DFT results

## FeGa2Al6 (space group P-62m)
SevenNet-l3i5 (machine-learned potential) results
formation energy: -0.18 eV/atom

## TaRh3(0001) slab (space group R-3m), 4.4 Å thick film
PBEsol results
surface energy σ: 2.59 J m-2

## Pt3Se4Te2, isolated sheet
HISS results
calculated largest spacing between adjacent energy levels near the Fermi level: 1.799 eV
calculated occupied-unoccupied gap: 1.799 eV

## KAuCl2(100) slab (space group C2/m), 12.2 Å thick film
LDA results
electron affinity (EA): 2.79 eV

## Y5SbBi4(100) slab (space group Immm), 4.4 Å thick film
r2SCAN results
calculated band gap: 0.80 eV

## BaSc4Al5(110) slab (space group P4/mmm), 9.8 Å thick film
HSE03 results
calculated band gap: 0.00 eV

## Ta5W3 (space group P4/mmm)
TASK results
calculated band gap: 0.00 eV

## Pt3Au2Cu4 (space group C2/m)
r2SCAN+SOC results
mean density of states in a window of roughly ±0.4 eV centred on E_F: 0.457 states/eV per atom